DFT results

- tetragonal Pt2Si, +3.6% [100] uniaxial strain, lateral dimensions fixed: GGA-PBEsol N(E) within ~0.2 eV of E_F 0.290 states/eV per atom, Fermi-surface average of v_F 9.186 10⁵ m/s, stress along the uniaxial loading direction (positive for tension) 10.52 GPa
- InGa3N3As (P3m1): WC N(E) within ~0.2 eV of E_F 0.120 states/eV per atom
- NbMoN2 (P3m1), at p = 12 GPa: GGA-PBEsol N(E) within ~0.2 eV of E_F 0.616 states/eV per atom, Fermi-surface average of v_F 3.043 10⁵ m/s
- FeB-type TiSi (Pnma): revPBE N(E) within ~0.2 eV of E_F 0.309 states/eV per atom
- FeCoPtNi (Pmmm), (001)-plane biaxial strain: +1.6%, cell clamped out of plane: GGA-PBE N(E) within ~0.2 eV of E_F 0.738 states/eV per atom, Fermi-surface average of v_F 3.281 10⁵ m/s, spin polarization ratio near the Fermi energy -54.79 %, highest spin moment of any atom 2.943 Bohr magnetons, elastic strain energy 8.796 meV/atom, avg. in-plane stress (+ = tension) 6.823 GPa
- PtNiGeSi (Pmn2_1): GGA-PBEsol N(E) within ~0.2 eV of E_F 0.292 states/eV per atom
- ZrTi2N3 (Immm), (001)-plane biaxial strain: -3%, cell clamped out of plane: r²SCAN N(E) within ~0.2 eV of E_F 0.386 states/eV per atom, elastic strain energy 43.30 meV/atom, avg. in-plane stress (+ = tension) -23.24 GPa
- delta′-NbN (P63/mmc), at 20 GPa: GGA-PBEsol N(E) within ~0.2 eV of E_F 0.187 states/eV per atom, Fermi-surface average of v_F 5.153 10⁵ m/s
- PbZnBiCl (P-6m2): LDA N(E) within ~0.2 eV of E_F 0.273 states/eV per atom
- ZrSeTe, two-dimensional (2D) nanosheet, in-plane uniaxial ε = +1.6%, ⊥ shortest lattice translation: rSCAN N(E) within ~0.2 eV of E_F 0.174 states/eV per atom
- TaWAs2 (Pmm2), [001] axis strained uniaxially by -1%: r²SCAN N(E) within ~0.2 eV of E_F 0.372 states/eV per atom, Fermi-surface average of v_F 4.710 10⁵ m/s
- ordered Zr0.5Ti0.5Pb (Pmma), [100] axis strained uniaxially by +1%: GGA-PBE N(E) within ~0.2 eV of E_F 0.519 states/eV per atom